Simulation summary

formula, case, method, remark, result
bare AlN(10-10), "F atom (in F3Si; bonded to Si, and to Al of the surface) of reacted SiF4 (split into F3Si (on Al and N) and F (on Al)), coverage 1.08 per nm²", HSE06 ΔSCF on r²SCAN+rVV10 geometries, "its lab check passed, but had no case like this; other products may be lower", "F 1s BE (vs. E_vac of the adsorbate-free surface, one-point calibration to experiment) 692.85 eV"
β-Si3N4(0001) with 6.0 NH2 and 6.0 NH per nm², "reaction N-MoCl4* + NH3 → N-MoCl3(NH2)* + HCl (co-reactant's ligand exchange; following N-H* + MoCl5 → N-MoCl4* + HCl; the grafted Mo is bonded to one N of the surface; one surface proton has also moved), 1.50 nm² cell", ωB97M-V//r²SCAN+rVV10, r2SCAN+rVV10 missed its lab check on barriers, activation energy from the adsorbed state 1.38 eV; transition state energy with respect to the isolated reactants 0.47 eV